Within HSE06 ΔSCF on r²SCAN+rVV10 geometries, a surface N atom (bonded to 2 H and Si, and to Al of the adsorbate; donating an H bond to N; level with the adsorbate-free surface's top heavy atom) beside intact adsorbed AlMe2Cl on β-Si$_3$N$_4$(0001) surface with 6.0 NH$_2$ and 6.0 NH groups per nm² (0.67 nm⁻² coverage) (remark: its lab check passed, but had no case like this) is found to have an E$_B$(N 1s) (adsorbate-free surface E$_{vac}$ = 0, calibrated to one experimental line) of 402.89 eV and a N 1s binding energy shift relative to the substrate peak of 2.46 eV.

An N atom (in C6H17HfN2Se; bonded to 2 C and Hf; one of 2 alike) of the adsorbed product of the step O-Hf(NEtMe)3* + H2Se → O-Hf(NEtMe)2(SeH)* + HNEtMe (earlier: Hf(NEtMe)4 binds at O-H and loses NEtMe as HNEtMe) on (101) face of alpha-cristobalite SiO$_2$ carrying 4.9 hydroxyls per square nanometre as single silanols (0.61 nm⁻² coverage) was studied in HSE06 ΔSCF on r²SCAN+rVV10 geometries (remark: its lab check passed, but had no case like this; the product may have lower forms), where its E$_B$(N 1s) (adsorbate-free surface E$_{vac}$ = 0, calibrated to one experimental line) equals 402.80 eV.